Computed values

formula; symmetry; theory; DOS near E_F (about ±0.2 eV) [states/eV per atom]
NbRh2Al3 intermetallic; P4/mmm; r²SCAN; 0.364